First-principles data

Q: What does r2SCAN meta-GGA give for the In₁₁Se₁₆(001) surface in P4̄m2?
A: The E_surf is 0.22 J/m^2.

Q: What does r²SCAN+rVV10 give for the Ag₂BeS₄Sn(211) surface in I4̄2m?
A: The E_surf is 0.65 J/m^2.

Task: estimate the r2SCAN meta-GGA result for the Fe₂HoSi₂(105) surface in I4/mmm.
Answer: E_surf 1.90 J/m^2

Task: estimate the r2SCAN meta-GGA result for the Ba₃Ga₃Si(001) surface in Imm2.
Answer: E_surf 0.28 J/m^2

Task: estimate the r2SCAN meta-GGA result for the EuK₃O₈V₂(102̄) surface in P2₁/m.
Answer: E_surf 0.46 J/m^2

Task: estimate the r2SCAN meta-GGA result for the (21-1) surface of PbLa3O6 in C2/c.
Answer: E_surf 0.65 J/m^2

Task: estimate the r2SCAN meta-GGA result for the GaNTiV(101̄0) surface in P6₃mc.
Answer: E_surf 1.65 J/m^2

Q: What does r2SCAN meta-GGA give for the Bi₄Ca₃(114) surface in Cmcm?
A: The E_surf is 0.43 J/m^2.

Q: What does r2SCAN meta-GGA give for the Co₂Fe₃(0001) surface in R3̄m?
A: The E_surf is 2.62 J/m^2.

Task: estimate the r2SCAN meta-GGA result for the CuKS₃Zr(001) surface in Cmcm.
Answer: E_surf 0.51 J/m^2

Task: estimate the r2SCAN meta-GGA result for the BaLu₂Te₄(001) surface in Pnma.
Answer: E_surf 0.53 J/m^2

Task: estimate the r2SCAN meta-GGA result for the IrLaSn(112̄0) surface in P6̄2m.
Answer: E_surf 1.14 J/m^2

Task: estimate the r2SCAN meta-GGA result for the BHf₅Sb₃(213̄0) surface in P6₃/mcm.
Answer: E_surf 1.23 J/m^2

Q: What does r2SCAN meta-GGA give for the C₃CoN₃Sr₃(0001) surface in P6₃/m (nonmagnetic calculation)?
A: The E_surf is 0.71 J/m^2.

Task: estimate the r2SCAN meta-GGA result for the (041) surface of LaAg4Ga2 in Cmmm.
Answer: E_surf 0.96 J/m^2

Task: estimate the r2SCAN meta-GGA result for the Li₅O₅Re(010) surface in C2/m.
Answer: E_surf 0.86 J/m^2

Task: estimate the r2SCAN meta-GGA result for the Li₂O₉Ti₄(101̄2) surface in P3̄c1.
Answer: E_surf 1.18 J/m^2

Task: estimate the r²SCAN+rVV10 result for the (11-20) surface of Mo2SeS3 in P3m1.
Answer: E_surf 2.04 J/m^2

Task: estimate the r2SCAN meta-GGA result for the (211) surface of Si7C in P-43m.
Answer: E_surf 1.23 J/m^2

Task: estimate the r²SCAN+rVV10 result for the BiSbSe₂Te(0001) surface in R3m.
Answer: E_surf 0.18 J/m^2

Q: What does DFT (PBEsol) give for the molybdic anhydride(010) surface in Pbcn?
A: The E_surf is 0.26 J/m^2.

Q: What does r2SCAN meta-GGA give for the (10-10) surface of Fe3InSn2 in P6/mmm?
A: The E_surf is 1.19 J/m^2.

Q: What does r2SCAN meta-GGA give for the beta-strontium monoaluminate(112̄2) surface in P6₃ (remark: perhaps lowered by a distortion)?
A: The E_surf is 1.53 J/m^2.

Task: estimate the r2SCAN meta-GGA result for the Nd₂Rh₄Sn₃(021) surface in Cmce.
Answer: E_surf 1.29 J/m^2

Task: estimate the r2SCAN meta-GGA result for the CuF₂Li(011̄2) surface in R3̄m.
Answer: E_surf 0.33 J/m^2

Q: What does r²SCAN+rVV10 give for the ordered MoTe₀.₅Se₁.₅(0001) surface in P3m1?
A: The E_surf is 0.20 J/m^2.

Task: estimate the r2SCAN meta-GGA result for the Gd₂InO₇Sb(101) surface in Imma.
Answer: E_surf 1.39 J/m^2

Q: What does r²SCAN+rVV10 give for the InSTe(010) surface in P2₁/c?
A: The E_surf is 0.43 J/m^2.

Task: estimate the r2SCAN meta-GGA result for the Ba₂Cu₂S₃(110) surface in C2/m.
Answer: E_surf 0.44 J/m^2

Q: What does r2SCAN meta-GGA give for the Ca₂NbO₄(101) surface in Pbam?
A: The E_surf is 0.96 J/m^2.

Task: estimate the r2SCAN meta-GGA result for the (100) surface of CaMg3Zn in P21/m.
Answer: E_surf 0.70 J/m^2

Q: What does r2SCAN meta-GGA give for the Ga₂LaMg₃(101̄1) surface in P6/mmm?
A: The E_surf is 0.89 J/m^2.